{"formula": "TlBi2F7", "sg": "P21/c", "case": "(100) surface", "xc": "r²SCAN+rVV10", "surface energy [J/m²]": 0.39}
{"formula": "(101) orthorhombic IrCa2O5 surface", "sg": "Pnma", "xc": "r²SCAN+rVV10", "remark": "perhaps lowered by a distortion", "surface energy [J/m²]": 1.06}
{"formula": "(100) antiperovskite RhMn3N surface", "xc": "DFT-r2SCAN", "surface energy [J/m²]": 1.59}
{"formula": "(010) monoclinic Tl3S2 surface", "sg": "Pm", "xc": "r²SCAN+rVV10", "surface energy [J/m²]": 0.47}
{"formula": "(31-1) monoclinic RuNdBa2O6 surface", "sg": "C2/m", "xc": "DFT-r2SCAN", "surface energy [J/m²]": 1.09}
{"formula": "(011) orthorhombic CoFeB surface", "sg": "Ima2", "xc": "DFT-r2SCAN", "surface energy [J/m²]": 2.87}
{"formula": "(010) marcasite-type OsP2 surface", "xc": "DFT-r2SCAN", "surface energy [J/m²]": 2.01}
{"formula": "(110) cubic Fe17Mn12 surface", "sg": "I-43m", "xc": "DFT-r2SCAN", "surface energy [J/m²]": 2.07}
{"formula": "(104) tetragonal Fe3Ti5 surface", "sg": "P4/mmm", "xc": "DFT-r2SCAN", "surface energy [J/m²]": 2.23}
{"formula": "(111) cubic CoVSb surface", "sg": "F-43m", "xc": "DFT-r2SCAN", "surface energy [J/m²]": 1.45}
{"formula": "(031) orthorhombic Fe2CeH6 surface", "sg": "Cmmm", "xc": "DFT-r2SCAN", "surface energy [J/m²]": 0.96}
{"formula": "(101) tetragonal GaPd2CeSi surface", "sg": "P4/nmm", "xc": "DFT-r2SCAN", "surface energy [J/m²]": 1.40}